DFT results

At the r²SCAN+rVV10 level, restructured clean β-Ga₂O₃(010) after a surface uptake of 7.3 HBr nm⁻² (simulation cell with a 1.37 nm² cross-section parallel to the surface) (remark: a rebuilt layer, which a real surface needn't reach) shows a mean length of the intact back bonds to O before the modification (lifted surface Ga bonded to 3 Br of the added atoms) of 1.829 Å and a mean length of the intact back bonds to O after the modification (lifted surface Ga bonded to 3 Br of the added atoms) of 1.962 Å.